| Crystal | Space group | Case | Functional | Remark | Result |
|---|---|---|---|---|---|
| Fe1 H6 Mg1 Rb2 | No. 164 | - | r2SCAN | - | electron effective mass 1.42 m₀ |
| ScPdP | Pnma | (010) surface, 7.6 Å film | BLYP | - | E_vac − E_CBM 3.55 eV |
| EuTa2O6 | P4/mmm | neutral Li interstitial, 36-atom cell | r2SCAN | - | electronic DOS in a window of about ±0.4 eV centered on the Fermi energy 0.714 states/eV per atom; spin polarization around the Fermi energy 80.96 %; cell spin magnetic moment 27.7 μ_B; largest single-site spin moment (m_max) 6.769 μ_B |
| Co1 Rh2 W1 | No. 40 | (100)-oriented surface, 8.5 Å thick layer | PBEsol | - | electronic DOS in a window of about ±0.2 eV centered on the Fermi energy 0.897 states/eV per atom; spin polarization around the Fermi energy -20.43 %; largest single-site spin moment (m_max) 0.965 μ_B |
| Cu5 Pd2 | No. 12 | - | PET-OMat-S (machine-learned potential) | - | enthalpy of formation -0.10 eV/atom |
| B2 Co3 Zr1 | No. 166 | zirconium-site yttrium (YZr) (site 1 of 2), 1/6 substitution | HSE06 | doubtful: it includes the strain energy of another functional's geometry | substitutional energy 0.92 eV |
| Fe6Co | R-3m | (0001) surface, 5.7 Å film | HISS | doubtful: it includes the strain energy of another functional's geometry | E_surf 2.23 J/m² |
| Hf1 Pt3 Si4 Y2 | No. 115 | - | HSE06 | - | electronic DOS in a window of about ±0.4 eV centered on the Fermi energy 0.256 states/eV per atom |
| Hg3 Mg1 Te4 | No. 160 | (11-20)-oriented surface, 9.2 Å thick layer | r2SCAN | - | avg. NN distance rNN 2.762 angstrom; film thickness t from the outermost nuclear positions 7.594 angstrom; minimum nearest-neighbour distance 2.752 angstrom |
| Co1 Rh1 Sc1 Si2 | No. 119 | neutral silicon-on-cobalt antisite defect (SiCo), 25-atom simulation cell, with respect to the elemental phases | PET-OMat-S (machine-learned potential) | - | energy of formation 1.44 eV |
| Ag3 Sn1 | No. 139 | neutral tin-site vacancy (VSn), 32-atom simulation cell | BEEF-vdW | - | electronic DOS in a window of about ±0.4 eV centered on the Fermi energy 0.277 states/eV per atom |
| H1 Nb1 S2 | No. 160 | free-standing 2D crystal, 1 ML | r2SCAN | doubtful: it includes the strain energy of another functional's geometry | enthalpy of formation -0.98 eV/atom |